Computed values

At the ωB97M-V//ωB97X-D3(BJ) level, the gas-phase abstraction Rh(MeCp)(chd) + F → Rh(cyclo[CH2CHCHCHCHCH])(MeCp) + HF (chd: 1,3-cyclohexadiene) shows a transmission coefficient κ (Eckart tunneling, highest TS, 100 °C) of 1, a transmission coefficient κ (Eckart tunneling, highest TS, 200 °C) of 1, a transmission coefficient κ (Eckart tunneling, highest TS, 300 °C) of 1 and a transmission coefficient κ (Eckart tunneling, highest TS, 400 °C) of 1.
According to ωB97M-V//ωB97X-D3(BJ), the gas-phase protolysis Ti(CH3)(NH2)Cp2 + NH3 → Ti(NH2)2Cp2 + CH4 has a transmission coefficient κ (Eckart tunneling, highest TS, 100 °C) of 1.1, a transmission coefficient κ (Eckart tunneling, highest TS, 200 °C) of 1, a transmission coefficient κ (Eckart tunneling, highest TS, 300 °C) of 1 and a transmission coefficient κ (Eckart tunneling, highest TS, 400 °C) of 1.
At the ωB97M-V//ωB97X-D3(BJ) level, the reaction of In(CH<sub>3</sub>)<sub>2</sub>F with HF to form In(CH<sub>3</sub>)F<sub>2</sub> and CH<sub>4</sub> in the gas phase shows a transmission coefficient κ (Eckart tunneling, highest TS, 100 °C) of 2.1, a transmission coefficient κ (Eckart tunneling, highest TS, 200 °C) of 1.6, a transmission coefficient κ (Eckart tunneling, highest TS, 300 °C) of 1.4 and a transmission coefficient κ (Eckart tunneling, highest TS, 400 °C) of 1.3.
According to ωB97M-V//ωB97X-D3(BJ), the bimolecular gas-phase exchange GaH<sub>2</sub>F + SiH<sub>4</sub> → GaH<sub>3</sub> + SiH<sub>3</sub>F has a transmission coefficient κ (Eckart tunneling, highest TS, 100 °C) of 1.1, a transmission coefficient κ (Eckart tunneling, highest TS, 200 °C) of 1, a transmission coefficient κ (Eckart tunneling, highest TS, 300 °C) of 1 and a transmission coefficient κ (Eckart tunneling, highest TS, 400 °C) of 1.
At the ωB97M-V//ωB97X-D3(BJ) level, the gas-phase silylation reaction NbI<sub>5</sub> + SiHCl<sub>3</sub> → Nb(SiCl<sub>3</sub>)I<sub>4</sub> + HI shows a transmission coefficient κ (Eckart tunneling, highest TS, 100 °C) of 1, a transmission coefficient κ (Eckart tunneling, highest TS, 200 °C) of 1, a transmission coefficient κ (Eckart tunneling, highest TS, 300 °C) of 1 and a transmission coefficient κ (Eckart tunneling, highest TS, 400 °C) of 1.
According to ωB97M-V//ωB97X-D3(BJ), the homogeneous gas reaction Sn(CH<sub>3</sub>)<sub>4</sub> + SiCl<sub>2</sub> → Sn(SiCl<sub>2</sub>CH<sub>3</sub>)(CH<sub>3</sub>)<sub>3</sub> (bond insertion) has a transmission coefficient κ (Eckart tunneling, highest TS, 100 °C) of 1.1, a transmission coefficient κ (Eckart tunneling, highest TS, 200 °C) of 1, a transmission coefficient κ (Eckart tunneling, highest TS, 300 °C) of 1 and a transmission coefficient κ (Eckart tunneling, highest TS, 400 °C) of 1.
According to ωB97M-V//ωB97X-D3(BJ), the gas-phase abstraction Ir(EtCp)(CO)2 + H → Ir(cyclo[C(CH2CH2)CHCHCHCH])(CO)2 + H2 has a transmission coefficient κ (Eckart tunneling, highest TS, 100 °C) of 3.9, a transmission coefficient κ (Eckart tunneling, highest TS, 200 °C) of 2.3, a transmission coefficient κ (Eckart tunneling, highest TS, 300 °C) of 1.7 and a transmission coefficient κ (Eckart tunneling, highest TS, 400 °C) of 1.5.
According to ωB97M-V//ωB97X-D3(BJ), the gas-phase silylation reaction Rh(CH<sub>2</sub>CHCH<sub>2</sub>)<sub>3</sub> + Si<sub>2</sub>Cl<sub>6</sub> → Rh(CH<sub>2</sub>CHCH<sub>2</sub>)<sub>2</sub>(SiCl<sub>3</sub>) + SiCl<sub>3</sub>CH<sub>2</sub>CHCH<sub>2</sub> has a transmission coefficient κ (Eckart tunneling, highest TS, 100 °C) of 1, a transmission coefficient κ (Eckart tunneling, highest TS, 200 °C) of 1, a transmission coefficient κ (Eckart tunneling, highest TS, 300 °C) of 1 and a transmission coefficient κ (Eckart tunneling, highest TS, 400 °C) of 1.
At the ωB97M-V//ωB97X-D3(BJ) level, the gas-phase addition pathway from WOF<sub>4</sub> + HBr to W(OH)BrF<sub>4</sub> shows a transmission coefficient κ (Eckart tunneling, highest TS, 100 °C) of 2.2, a transmission coefficient κ (Eckart tunneling, highest TS, 200 °C) of 1.6, a transmission coefficient κ (Eckart tunneling, highest TS, 300 °C) of 1.4 and a transmission coefficient κ (Eckart tunneling, highest TS, 400 °C) of 1.3.
According to ωB97M-V//ωB97X-D3(BJ), the gas-phase protolysis SiBr4 + CH3C(O)OH → SiBr3OC(CH3)(O) + HBr has a transmission coefficient κ (Eckart tunneling, highest TS, 100 °C) of 1, a transmission coefficient κ (Eckart tunneling, highest TS, 200 °C) of 1, a transmission coefficient κ (Eckart tunneling, highest TS, 300 °C) of 1 and a transmission coefficient κ (Eckart tunneling, highest TS, 400 °C) of 1.
According to ωB97M-V//ωB97X-D3(BJ), the gas-phase protolysis Hf(N(CH3)2)3Cp + N2H4 → Hf(N(CH3)2)3(NH2NH) + CpH has a transmission coefficient κ (Eckart tunneling, highest TS, 100 °C) of 2.3, a transmission coefficient κ (Eckart tunneling, highest TS, 200 °C) of 1.6, a transmission coefficient κ (Eckart tunneling, highest TS, 300 °C) of 1.4 and a transmission coefficient κ (Eckart tunneling, highest TS, 400 °C) of 1.3.
At the ωB97M-V//ωB97X-D3(BJ) level, the vapor-phase conversion of MoI<sub>4</sub> to Mo((CH<sub>3</sub>)<sub>3</sub>CNH)I3 by protonolysis with (CH<sub>3</sub>)<sub>3</sub>CNH<sub>2</sub> (byproduct HI) shows a transmission coefficient κ (Eckart tunneling, highest TS, 100 °C) of 1.9, a transmission coefficient κ (Eckart tunneling, highest TS, 200 °C) of 1.5, a transmission coefficient κ (Eckart tunneling, highest TS, 300 °C) of 1.3 and a transmission coefficient κ (Eckart tunneling, highest TS, 400 °C) of 1.2.